{"compound": "rhombohedral LaAlO3", "space_group": "R-3c", "system": "Mg on Al's site next to N on O's site, charge +4, C1 symmetry", "method": "HSE06 at r2SCAN's lattice", "mean distance from N to 2 O neighbours (for the defect's N) [Å]": 1.250, "mean distance from Mg to 4 O neighbours (for the defect's Mg) [Å]": 1.921}
{"compound": "orthorhombic hafnium oxide (HfO2)", "space_group": "Pca21", "system": "nitrogen replacing oxygen (N_O), q = +3, 3-coordinate O site, point group C1", "method": "PBEsol at r2SCAN's lattice", "mean distance from N to 2 O neighbours (for the defect's N) [Å]": 1.448}
{"compound": "HfZrO4", "space_group": "Pc", "system": "N on O's site next to Y on Hf's site, polar orthorhombic phase, Hf and Zr in alternate (001) planes, charge +3, at a 3-fold site of O, C1 symmetry", "method": "HSE06 at r2SCAN's lattice", "mean distance from N to 2 O neighbours (for the defect's N) [Å]": 1.329}